Crystal & Space group & Method & Result & measured \\
\hline
Sn3F8 (tritin octafluoride) & #14 & r2SCAN+rVV10 and r2SCAN & most intense Raman peak 568 cm^-1; area percentage of the strongest Raman peak 56; absolute Raman efficiency of the dominant peak 230 ×10⁻⁹ per cm per sr; combined scattering efficiency of all Raman-active modes 410 ×10⁻⁹ per cm per sr; average ion-clamped dielectric constant 2.96 & - \\
Rb2Bi2(SeO3)3F2 & #8 & DFT-r2SCAN & most intense Raman peak 816 cm^-1; area percentage of the strongest Raman peak 8; absolute Raman efficiency of the dominant peak 85 ×10⁻⁹ per cm per sr; combined scattering efficiency of all Raman-active modes 1000 ×10⁻⁹ per cm per sr; average ion-clamped dielectric constant 3.56 & - \\
ordered inverse spinel magnesium indate & #91 & DFT-r2SCAN & most intense Raman peak 667 cm^-1; area percentage of the strongest Raman peak 23; absolute Raman efficiency of the dominant peak 77 ×10⁻⁹ per cm per sr; combined scattering efficiency of all Raman-active modes 340 ×10⁻⁹ per cm per sr; average ion-clamped dielectric constant 4.01 & - \\
V2O5 (vanadia) & #9 & DFT-r2SCAN & most intense Raman peak 416 cm^-1; area percentage of the strongest Raman peak 9; absolute Raman efficiency of the dominant peak 530 ×10⁻⁹ per cm per sr; combined scattering efficiency of all Raman-active modes 5600 ×10⁻⁹ per cm per sr; average ion-clamped dielectric constant 5.20 & V2O5 (Pmmn): electronic permittivity 4 \\
LaIr2 & Fd-3m & DFT-r2SCAN & most intense Raman peak 128 cm^-1 & - \\
Ge3SiO8 & #154 & DFT-r2SCAN & most intense Raman peak 443 cm^-1; area percentage of the strongest Raman peak 63; absolute Raman efficiency of the dominant peak 190 ×10⁻⁹ per cm per sr; combined scattering efficiency of all Raman-active modes 300 ×10⁻⁹ per cm per sr; average ion-clamped dielectric constant 2.79 & - \\
Ag2HgSiS4 & #121 & DFT-r2SCAN & most intense Raman peak 272 cm^-1; area percentage of the strongest Raman peak 39; absolute Raman efficiency of the dominant peak 3400 ×10⁻⁹ per cm per sr; combined scattering efficiency of all Raman-active modes 8700 ×10⁻⁹ per cm per sr; average ion-clamped dielectric constant 6.87 & - \\
Bi6ZrO8(PO4)2 & #5 & DFT-r2SCAN & most intense Raman peak 204 cm^-1; area percentage of the strongest Raman peak 9; absolute Raman efficiency of the dominant peak 120 ×10⁻⁹ per cm per sr; combined scattering efficiency of all Raman-active modes 1300 ×10⁻⁹ per cm per sr; average ion-clamped dielectric constant 4.68 & - \\
Au2In2Se3S & #5 & r2SCAN+rVV10 and r2SCAN & most intense Raman peak 159 cm^-1; area percentage of the strongest Raman peak 26; absolute Raman efficiency of the dominant peak 6500 ×10⁻⁹ per cm per sr; combined scattering efficiency of all Raman-active modes 25000 ×10⁻⁹ per cm per sr; average ion-clamped dielectric constant 7.97 & - \\
Ba2LaAlS5 & Cmc21 & r2SCAN+rVV10 and r2SCAN & most intense Raman peak 277 cm^-1; area percentage of the strongest Raman peak 14; absolute Raman efficiency of the dominant peak 110 ×10⁻⁹ per cm per sr; combined scattering efficiency of all Raman-active modes 790 ×10⁻⁹ per cm per sr; average ion-clamped dielectric constant 4.88 & - \\
Ga2GeO5 & #58 & DFT-r2SCAN & most intense Raman peak 248 cm^-1; area percentage of the strongest Raman peak 17; absolute Raman efficiency of the dominant peak 31 ×10⁻⁹ per cm per sr; combined scattering efficiency of all Raman-active modes 190 ×10⁻⁹ per cm per sr; average ion-clamped dielectric constant 3.28 & - \\
Mg3HgS4 & #31 & DFT-r2SCAN & most intense Raman peak 264 cm^-1; area percentage of the strongest Raman peak 31; absolute Raman efficiency of the dominant peak 190 ×10⁻⁹ per cm per sr; combined scattering efficiency of all Raman-active modes 600 ×10⁻⁹ per cm per sr; average ion-clamped dielectric constant 4.52 & - \\